DFT results

Crystal, Case, Functional, Remark, "Ge 3d5/2 BE (vs. E_vac of the adsorbate-free surface, one-point calibration to experiment) [eV]", Ge 3d5/2 binding energy shift relative to the substrate peak [eV], Ge 3d5/2 BE shift from the substrate line (initial-state part only) [eV], Final-state relaxation term in BE(Ge 3d5/2) − BE(substrate Ge 3d5/2) [eV]
p(2×2) asymmetric-dimer reconstruction of clean Ge(100), "surface Ge atom (bonded to 3 Ge, and to As of the adsorbate; 0.7 Å below the adsorbate-free surface's top heavy atom) beside intact adsorbed AsH3, surface concentration Γ = 0.78 nm⁻²", r2SCAN ΔSCF on r2SCAN+rVV10 geometries, "its lab check passed, but had no case like this; a 3p hole stands in for the 3d one; at best metastable, as a reacted form is lower", 34.15, 0.35, 0.23, 0.12